Simulation summary

crystal; symmetry; system; method; calculated energy gap [eV]
TaNbN2; Pmma; -; DFT (LDA); 0.0
orthorhombic TlOBr; Pmmn; -; r2SCAN+D3(BJ); 1.0
MgLu2SiO6; R-3; -; DFT-PBEsol; 5.1
monoclinic AgSO3; P2_1/m; -; evGW0@PBEsol; 2.8
WAlO4; Cmmm; -; WC; 0.0
tetragonal CsCoC4O4; I-4; -1.5% biaxial strain in the (001) plane, other dimensions held; DD-r2SCANH; 6.6
tetragonal PbTa7O9; P4/mmm; -; HSEsol; 0.0
TaW6Co; P4/mmm; on the lattice of TaW6Mo; HSE12s; 0.0